We ran r²SCAN on a Ga atom (bonded to 5 O; 3.79 Å from the defect) at interstitial H (charge -1; as H on metal; nearest metals In at 1.7 Å, Zn at 2.5 Å, Ga at 2.7 Å, Ga at 2.7 Å and Ga at 3.6 Å) in amorphous InGaZnO4 generated with a cooling rate of 3 K/ps (remark: such values missed their lab check; a learned potential made the glass; usually not the lowest form at this charge; includes a lasting rearrangement of the glass) and found that its ⁷¹Ga C_Q is -10.2 MHz and its asymmetry parameter η of the electric field gradient tensor is 0.49.
When H2SO4-promoted Si–O hydrolysis in water of Si(OSiH3)2(CH3)-OSiH3 (a cluster model of low-k organosilicate glass) (3 additional explicit water molecules, 1 M preassociated etchant, associative pathway) is calculated with r2SCAN-D4/SMD//B3LYP-D4 (remark: this method missed its lab check; the change with temperature is unreliable), the log10 of the Eyring rate constant per bond (s⁻¹) at 80 °C and 1 M preassociated etchant is -1.8 and the log10 of the Eyring rate constant per bond (s⁻¹) at 160 °C and 1 M preassociated etchant is -0.9.
We ran ωB97M-V//ωB97X-D3(BJ) on formation of the Br⁺ fragment ion from gaseous WOBr3⁺ by neutral loss of WOBr2 (remark: not checked against measurements; a ground state's spin is unsure) and found that its ΔE_diss(0 K) is 6.80 eV.
When the step TaI2* + H* → TaI* + HI* on Al3Ta(110) with Al termination is calculated with RPBE//rev-vdW-DF2 (remark: no saddle, and the path may rise further), the energy of the highest point on the proposed path relative to the reactants adsorbed separately is 1.86 eV.
When the step in which adsorbed Ti(NH2)F3 and adsorbed H react to give adsorbed Ti(NH2)F2 and adsorbed HF on N/Ti-terminated TiN(100) is calculated with harmonic transition-state theory on rev-vdW-DF2 (remark: this method missed its lab check on barriers; freeing the products takes more than this barrier; a reactant or product has no intact minimum), the log₁₀(k1/s⁻¹), forward step, per site with θ = 1 for each adsorbed reactant, T = 200 °C is -10.2, the log₁₀(k1/s⁻¹), forward step, per site with θ = 1 for each adsorbed reactant, T = 300 °C is -6.0 and the log₁₀(k1/s⁻¹), forward step, per site with θ = 1 for each adsorbed reactant, T = 400 °C is -3.0.
We ran r2SCAN-D4//ωB97X-D3(BJ) on the gas-phase dissociative ionization e⁻ + InH2(OMe) → InH(OMe) + H⁺ + 2 e⁻ (remark: not checked against measurements) and found that its thermochemical reaction threshold ΔE(0 K) is 16.41 eV.
When h-BN-like GaN with 33.3% Sc substitution on the cation sublattice, layers constrained to be planar (pinned to the wurtzite polymorph's (0001) surface mesh, biaxial in-plane strain of +3%, cation disorder from a single Ga32Sc16N48 SQS) is calculated with PBEsol (remark: not checked against measurements), the relative energy (wurtzite film = 0) is 158.8 meV per formula unit.
We ran PBE0-D3(BJ)//ωB97X-D3(BJ) on the gas-phase dissociative ionization e⁻ + Nb(NtBu)Br → Nb(NtBu) + Br⁺ + 2 e⁻ (remark: not checked against measurements) and found that its thermochemical reaction threshold ΔE(0 K) is 15.79 eV.
When an F atom (in C4HF6; bonded to C; F-C 1.34 Å; one of 4 alike) of reacted hexafluorobutadiene (turned into C4HF6 (with H from the slab, on Ru)) on Ru(0001) surface with a monolayer of hydrogen adsorbed at fcc hollow sites (adsorbed at a surface density of 0.99 × 10¹⁴ per cm²) is calculated with r2SCAN on r2SCAN+rVV10 geometries (remark: other products may be lower), the initial-state Bader charge of F (no core hole) is -0.67 e, the Bader charge of F with the core hole (hole charge included) is 0.05 e, the ΔN_Bader of the adsorbate (core-hole state minus ground state, overestimates charge transfer) is 0.37 and the difference between the highest and lowest initial-state F 1s shifts of like atoms is 0.41 eV.
When the Σ3 (112)[1-10] symmetric tilt grain boundary in L12 Al3Sc is calculated with r2SCAN + Landauer transport (remark: this method missed its lab check on pure metals' clean boundaries; may not be converged), the Sharvin-corrected specific resistance is 1.78 fΩ m², the average probability of electron reflection is 50.0 % and the Landauer–Büttiker conductance per unit area is 0.2812 ×10¹⁵ S/m².
We ran r2SCAN+rVV10 on a top Al atom (originally bonded to 3 O and 3 F) carrying 3 CH3 (the surface has 3 F fewer) on fluorinated α-Al2O3(0001), with 15.3 F per nm² (1.37 nm² cell) and found that its Bader partial charge on the aluminum atom is 2.39 e, its Q_Bader(ligands, total) is -2.31 e, its outward movement of the Al atom is 2.70 Å, its minimum bond length of the Al atom to the surface is 2.15 Å and its remaining back-bond count of the Al atom to the surface is 1.
We ran r2SCAN+rVV10 on the reaction Si2H6(g) → SiH3* + SiH3* (dissociative adsorption) at the two atoms of one dimer (bare Si and bare Si) on Si(001)-2×1 with H background coverage around the reaction site and one Sn atom just beneath that site (slab model with a 2.36 nm² lateral cell) (remark: not checked against measurements) and found that its adsorption energy before reaction, E(adsorbed) − E(separated) is -0.48 eV and its ΔE_rxn from the separated reactants to the product is -2.61 eV.
We ran rev-vdW-DF2//r2SCAN+rVV10 on tricarbonyl(trimethylenemethane)ruthenium adsorbed on 4H-SiC(0001), with one OH on each top Si atom (0.98 nm² cell) (remark: not checked against measurements; on the hexagonally stacked one of this polytype's two terraces) and found that its adsorption energy of the intact molecule, negative when bound is -0.39 eV.
When a-InGaZnO (In:Ga:Zn = 2:3:1) with one O atom replaced by N (on the oxygen site formerly bound to gallium at 1.86 Å, zinc at 2.05 Å and indium at 2.10 and 2.30 Å, Fermi energy at the conduction band edge, with respect to ½N2 and ½O2) is calculated with r²SCAN (remark: a learned potential made the glass; not checked against measurements, and a related check on crystals missed; one site in one model), the energy required to form the defect in charge state +1 is 5.15 eV and the energy required to form the defect in charge state -1 is 3.92 eV.
We ran HSE06 on a Mn-for-Hf substitution in m-hafnium dioxide (charge 0, spin 3/2, about C1 symmetry, nucleus: O with 1 Mn at 1.93 Å and 2 Hf at 2.14 to 2.19 Å, 1.93 Å from the atom with the most spin) and found that its PAW-sphere p spin population of the atom is -0.030 electrons.
When filled skutterudite BaGe12Pt4 (r2SCAN-optimized geometry) is calculated with r2SCAN+SOC + Boltzmann transport with a constant mean free path (remark: not checked against measurements), the transverse orbital magnetoresistance ratio averaged over three axes for field times mean free path of 100 T nm is 3.5 %, the transverse orbital magnetoresistance ratio averaged over three axes for field times mean free path of 1000 T nm is 94 %, the orbital LMR at B × MFP = 100 T nm (mean of three axes) is 1.6 % and the orbital LMR at B × MFP = 1000 T nm (mean of three axes) is 31 %.
We ran PBE0-D3(BJ)/SMD//B3LYP-D4 on the Ge(OH)3-NHGe(OH)3 + H2O reaction (aq, Ge–N cleavage, cluster model of oxidized Ge nitride surface) (associative mechanism, in pure water, 3 extra water molecules treated explicitly) (remark: this method missed its lab check) and found that its G_rel of the reactant complex (RC) at 25 °C, with the infinitely separated reactants set to zero is 0.5 kJ/mol, its Gibbs free energy change at 25 °C from the separated reactants to transition state 1 (Ge-O bond-forming step) is 55.7 kJ/mol, its G(first intermediate, adduct) − G(separated reactants) at 25 °C is 45.7 kJ/mol, its Gibbs free energy of TS2 (2 H transfers) relative to the separated reactants at 25 °C is 45.5 kJ/mol, its Gibbs free energy of the second intermediate (adduct) relative to the separated reactants at 25 °C is 2.4 kJ/mol and its ΔG(separated reactants → Ge-N cleavage TS3) at 25 °C is 15.1 kJ/mol.
When an O vacancy near the interface of amorphous HfO2 on amorphous InGaZn4O7 (2.9 Å into the amorphous InGaZn4O7 from interface 2, total charge 0, reaction: the O vacancy + H2 → 2 H on its cations) is calculated with r2SCAN+rVV10 (remark: one path at one site in one model; not checked against measurements), the reverse barrier is 1.41 eV.
When a Mn-for-Ge substitution in zinc-blende GeSi (ordered supercell, q = 0, 3 unpaired spins, defect density 1e20 cm⁻³) is calculated with PBEsol (partly with r2SCAN force constants) + T-matrix and Boltzmann transport (remark: the same calculation in r2SCAN missed its lab check; leaves out scattering by the defect's spin or reorientation; rough, as its electronic state depends on the k-points; the real, disordered material conducts heat much less well), the phonon thermal conductivity at 200 K is 32.1 W/mK, the phonon thermal conductivity at 400 K is 21.5 W/mK and the phonon thermal conductivity at 600 K is 16.8 W/mK.
We ran ωB97M-V/C-PCM//B3LYP-D4 on the aqueous cleavage of the In-N bond of InCl2(H2O)-NH2 (a cluster model of InN) by H3PO4 (3 further explicit waters, etchant at 1 mol/L, a path on which the metal first binds the new group) (remark: this method missed its lab check; the change with temperature is unreliable; the metal has fewer neighbors than in many solids, so may react far more easily than its film; the metal may hold too few waters; ωB97M-V's barriers on metals are below measured ones) and found that its log10 of the per-bond transition state theory rate in s⁻¹ at 80 °C in 1 M etchant is 2.5 and its log10 of the per-bond transition state theory rate in s⁻¹ at 160 °C in 1 M etchant is 4.4.
We ran PBEsol on a freestanding 0.8 nm thick membrane with (110) surface orientation, made of cobalt monoaluminide (Pm-3m) (4 monolayers, 300 K, transport along [1-10]) (remark: not checked against measurements) and found that its width-normalized ballistic conductance at ΔEF = -0.2 eV is 8.01 G₀/nm, its width-normalized ballistic conductance at ΔEF = -0.1 eV is 7.55 G₀/nm, its width-normalized ballistic conductance at ΔEF = +0.1 eV is 5.29 G₀/nm and its width-normalized ballistic conductance at ΔEF = +0.2 eV is 6.69 G₀/nm.
When CNH2* → NH2* + C* on Mo(111) is calculated with RPBE//rev-vdW-DF2, the activation energy from the adsorbed reactant is 0.82 eV.
We ran B2GP-PLYP-D3(BJ)//ωB97X-D3(BJ) on the gas-phase DEA reaction TeHI + e⁻ → TeI + H⁻ (remark: not checked against measurements) and found that its thermochemical reaction threshold ΔE(0 K) is 1.91 eV.
When the reaction MoH2Cp2* → MoH2(cyclo[CCHCHCHCH])(Cp)* + H* on Si-terminated hexagonal MoSi2(10-11) is calculated with RPBE//rev-vdW-DF2, the activation energy from the adsorbed reactant is 1.31 eV and the transition-state energy referenced to the vapor-phase reactant is 1.34 eV.